Calculated properties

r2SCAN run on zinc-blende GaP, gallium-site vacancy paired with interstitial hydrogen (V(Ga)–H(i)), charge 0, C3v symmetry finished: d(H–P) at the defect (64-atom host supercell, 1 k-point) = 1.417 angstrom, net integrated spin magnetization = 2 μB
r2SCAN run on molybdenite (MoS2) (space group P63/mmc), phosphorus incorporated on the sulfur sublattice paired with interstitial hydrogen (P(S)–H(i)), 2H polytype, at the measured lattice, charge 0, C3v symmetry finished: d(H–P) at the defect = 1.401 angstrom, net integrated spin magnetization = 0 μB